compound & case & theory & remark & result \\
\hline
alpha-aluminum(III) oxide & hydrogen-germanium pair (H$_{\mathrm{i}}$–Ge$_{\mathrm{Al}}$), charge +1, spin 1/2, about C1 symmetry & HSE06 & this charge is never the stable one & net spin on all the Al atoms 0.02 electrons; net spin on all the Ge atoms 0.42 electrons; net spin on all the H atoms 0.01 electrons; net spin on all the O atoms 0.55 electrons \\
aluminium nitride & aluminum self-interstitial (Al$_{\mathrm{i}}$), charge +2, spin 1/2, about C3v symmetry & r2SCAN on HSE06 geometries & this charge is never the stable one & net spin on all the Al atoms 0.59 electrons; net spin on all the N atoms 0.41 electrons \\